At the r2SCAN level, Mg2Ni2PtZn5 (P4/mbm) shows a states at the Fermi level per eV per atom of its element (Ni 3d) of 0.41, a states at the Fermi level per eV per atom of its element (Pt 5d) of 0.17 and a states at the Fermi level per eV per atom of its element (Zn 3d) of 0.007. According to r2SCAN, Cs4Pa3Si4O17 (C2/m) has a states at the Fermi level per eV per atom of its element (Pa 6d) of 0.003, a states at the Fermi level per eV per atom of its element (Pa 5f) of 3.69, a states at the Fermi level per eV per atom of its element (Si 3p) of 0.001 and a states at the Fermi level per eV per atom of its element (O 2p) of 0.001. At the r2SCAN level, ScTi5Ga6 (C2/m) shows a states at the Fermi level per eV per atom of its element (Sc 3d) of 0.53, a states at the Fermi level per eV per atom of its element (Ti 3d) of 1.04, a states at the Fermi level per eV per atom of its element (Ga 4s) of 0.020 and a states at the Fermi level per eV per atom of its element (Ga 4p) of 0.15. At the r2SCAN level, MgCr4S8 (F-43m) shows a states at the Fermi level per eV per atom of its element (Cr 3d) of 0.25 and a states at the Fermi level per eV per atom of its element (S 3p) of 0.22. According to r2SCAN, Ca4InSi (C2/c) has a states at the Fermi level per eV per atom of its element (Ca 3d) of 0.10, a states at the Fermi level per eV per atom of its element (In 5s) of 0.004, a states at the Fermi level per eV per atom of its element (In 5p) of 0.36 and a states at the Fermi level per eV per atom of its element (Si 3p) of 0.15. At the r2SCAN level, In5Sn7 (Pmm2) shows a states at the Fermi level per eV per atom of its element (In 5s) of 0.12, a states at the Fermi level per eV per atom of its element (In 5p) of 0.30, a states at the Fermi level per eV per atom of its element (Sn 5s) of 0.084 and a states at the Fermi level per eV per atom of its element (Sn 5p) of 0.43. At the r2SCAN level, AgGa6Al (P-1) shows a states at the Fermi level per eV per atom of its element (Ag 4d) of 0.058, a states at the Fermi level per eV per atom of its element (Ga 4s) of 0.077, a states at the Fermi level per eV per atom of its element (Ga 4p) of 0.28 and a states at the Fermi level per eV per atom of its element (Al 3p) of 0.22. According to r2SCAN, In2Ga5Sn2 (C2/m) has a states at the Fermi level per eV per atom of its element (In 5s) of 0.12, a states at the Fermi level per eV per atom of its element (In 5p) of 0.23, a states at the Fermi level per eV per atom of its element (Ga 4s) of 0.083, a states at the Fermi level per eV per atom of its element (Ga 4p) of 0.27, a states at the Fermi level per eV per atom of its element (Sn 5s) of 0.080 and a states at the Fermi level per eV per atom of its element (Sn 5p) of 0.38. At the r2SCAN+rVV10 level, Y2MgBi (P4/mmm) shows a states at the Fermi level per eV per atom of its element (Y 4d) of 0.23, a states at the Fermi level per eV per atom of its element (Bi 6s) of 0.017 and a states at the Fermi level per eV per atom of its element (Bi 6p) of 0.017. At the r2SCAN level, MgRu2Ge (Cmcm) shows a states at the Fermi level per eV per atom of its element (Ru 4d) of 0.78, a states at the Fermi level per eV per atom of its element (Ge 4s) of 0.055 and a states at the Fermi level per eV per atom of its element (Ge 4p) of 0.13. At the r2SCAN level, YFeAl3 (Pnma) shows a states at the Fermi level per eV per atom of its element (Y 4d) of 0.51, a states at the Fermi level per eV per atom of its element (Fe 3d) of 0.66 and a states at the Fermi level per eV per atom of its element (Al 3p) of 0.17. At the r2SCAN level, Y3Cu2Zn (P-3m1) shows a states at the Fermi level per eV per atom of its element (Y 4d) of 0.78, a states at the Fermi level per eV per atom of its element (Cu 3d) of 0.098 and a states at the Fermi level per eV per atom of its element (Zn 3d) of 0.011.